With HSE06, we obtain for Sc3Ir2Ag3 in P-62m (remark: without LO-TO splitting) a top optical phonon of 283 cm-1.
Calculations on rhombohedral InMgSb in R3m (-3.6% biaxial strain in the (0001) plane) with HSE06 yield a density of states within about 0.2 eV of the Fermi level of 0.292 states/eV per atom.
With SOGGA, we obtain for trigonal CaYPd2Sn2 in P-3m1 an energy of formation of -0.88 eV/atom.
With HSE12s, we obtain for tetragonal LaCrCl2F4 in I4/mmm (-1% biaxial strain in the (001) plane) a largest spin moment on one atom of 2.893 μB.
Calculations on orthorhombic ordered Ta0.75Nb0.25N in Imm2 (+1% biaxial strain in the (010) plane) with PBEsol yield a volume of 10.8 Å³/atom.
Calculations on orthorhombic MoSn2 in Fddd with BLYP (remark: doubtful: it includes the strain energy of another functional's geometry) yield an energy of formation of 0.27 eV/atom.
Calculations on Y2FeO4 in I4/mmm with r2SCAN yield a density of states within about 0.2 eV of the Fermi level of 0.240 states/eV per atom, a spin polarisation near the Fermi level of -53.04 % and a largest spin moment on one atom of 3.087 μB.
Calculations on orthorhombic La3Rh2InGa2 in Amm2 with HSE06 yield an energy of formation of -0.77 eV/atom.
With PBEsol, we obtain for cubic MnIn12 in Im-3 (at 1 GPa) a volume of 23.5 Å³/atom.
With RPA@r2SCAN, we obtain for rhombohedral ZnGeH6 in R-3 (remark: doubtful: it includes the strain energy of another functional's geometry) an energy of formation of 0.43 eV/atom.
With HSE06+D3, we obtain for CS2 in Pnma a calculated smallest direct gap of 4.332 eV and a hole mass (harmonic mean over directions) of 2.127 m_e.
With PET-MAD-S 1.6 (machine-learned potential), we obtain for rhombohedral Sn2Pb11Si in R3m a bulk modulus of 34 GPa.